Simulation summary

At the r2SCAN level, a neutral Al vacancy (next to 3 As and 1 Sb) in InAl3As3Sb (P1) (32-atom cell, from the pure elements) shows a ΔEf of 4.03 eV.
At the MACE-MPA-0 (machine-learned potential) level, a neutral Ge vacancy (site 2 of 7) in Sn6Ge7Si3 (Pm) (32-atom cell, from the pure elements) shows a ΔEf of 1.36 eV.
According to HSE06, a neutral V_Ru center in tetragonal intermetallic Nb2RuIr9 (P4/mmm) (relative to the pure elements, supercell of 48 atoms) (remark: doubtful: it includes the strain energy of another functional's geometry) has a ΔEf of 1.26 eV.
At the HSE06 level, a neutral Zn interstitial in Cd5Zn3Se8 (Cm) (32-atom cell, from the pure elements) (remark: doubtful: it includes the strain energy of another functional's geometry) shows a ΔEf of 2.05 eV.